Computed values

Within v2-sregTM, tetragonal ZrTiZnGa (space group I-4m2) (biaxially strained by -2.4% in the (001) plane) is found to have an electronic density of states near the Fermi level (within about 0.2 eV) of 0.780 states/eV per atom and an average Fermi velocity of 3.512 10⁵ m/s.
Within HSE, monoclinic Ca3Al2In4 (space group C2/m) is found to have an electronic density of states near the Fermi level (within about 0.2 eV) of 0.317 states/eV per atom.